Se diffusion along the Rh(111)/Al-terminated α-Al2O3(0001) coincidence interface, 3:1 lattice match, 30° rotation, strains of -2.2% and -2.2% in Al2O3 by r2SCAN meta-GGA (remark: this method missed its lab check; an idealized interface; the cell's two interfaces act on each other across the thin layer) → E_m of the substitutional Se–Rh vacancy pair along [-101] 1.44 eV, E_m of the substitutional Se–Rh vacancy pair along [1-21] 1.44 eV